Calculated properties

r2SCAN, with faces that PET-OMat relaxed and DFT didn't gives AcS [Fm-3m] a formation energy ΔE_f of a 5 nm nanocrystal, based on slabs optimized with a machine-learning force field alone of -2.174 eV/atom.
r2SCAN gives TiLa₂CaO₆ [R-3] a net magnetization of 0.00 μ_B/atom.
r2SCAN predicts that Pt₂BaRaP₂ (10-12) [P-3m1] has a WF of 2.99 eV.
the study of adsorption in HSE06 (starting from r2SCAN's structures) gives 3R-RhCuO₂ (01-12) a HSE06 adsorption energy of CO of -1.67 eV.
VASP (PBE) predicts that 3C-SiC (4 µm thick, doping 7e15 cm⁻³) has a reverse breakdown voltage V_BR of 341 V, a maximum electric field at breakdown of 1.10 MV/cm and a field at which an electron creates 10⁴ electron–hole pairs per centimetre travelled of 1.08 MV/cm.
r2SCAN+rVV10 predicts that Cu₂Ca₃P₂S [R-3m] has a crystal density of 3.67 g/cm³, a formation energy ΔE_cp relative to the most competing phases of 4 meV per atom and an atomisation energy per atom of 4.50 eV/atom.
HSE06 predicts that ZrPbS₃ [Pnma] has a calculated smallest valence-to-conduction band separation at the same k-point of 2.02 eV.
r2SCAN, against HSE06's band edges gives the point defect Hᵢ in ordered Ga₀.₆Al₀.₄P [Cmc2₁] a donor ionisation energy (E_C − E_D) of 1.31 eV, an interstitial hydrogen acceptor energy E_A − E_V of 1.06 eV and a depth of the deepest CTL from the closest band edge of 1.06 eV.
r2SCAN predicts that cubic NiGdSb has a volume per atom of 21.6 Å3/atom.
PBE predicts that AlScMgO₄ [P2/m] has a formation energy of -3.09 eV/atom.
r2SCAN gives Ir2GaB [Amm2] a formation energy of -0.27 eV/atom.
Our DFT code (r2SCAN) predicts that AlAs doped to 10^18.5 cm⁻³ with beryllium and grown at 600 °C with the anion chemical potential a fraction 0.5 of the way from the anion-poor to the anion-rich limit has a log₁₀ of the valence-band hole concentration in cm⁻³ of 18.30, a log₁₀ of the concentration of compensating charges in cm⁻³ of 14.57, a log₁₀ of the solubility C_sol in cm⁻³ of 18.73 and a supersaturation of the dopant of -0.0793 eV.